Calculated properties

At the PBE0-D3(BJ) level, the gas-phase reaction ZnF(OH) → Zn(OH) + F shows a d(Zn-F) to the leaving ligand in the reactant of 1.725 Å, a total Wiberg-Mayer bond order to the dissociating ligand of 0.38, a relaxed stretching force constant of the bond being broken of 419 N/m, a Q_Bader(L), L = leaving ligand, reactant geometry of -0.70 e and a vertical electronic dissociation energy (unrelaxed fragments) of 505 kJ mol⁻¹.
According to PBE0-D3(BJ), the gas-phase reaction ZnF → Zn + F has a d(Zn-F) to the leaving ligand in the reactant of 1.776 Å, a total Wiberg-Mayer bond order to the dissociating ligand of 0.37, a relaxed stretching force constant of the bond being broken of 321 N/m, a Q_Bader(L), L = leaving ligand, reactant geometry of -0.71 e and a vertical electronic dissociation energy (unrelaxed fragments) of 287 kJ mol⁻¹.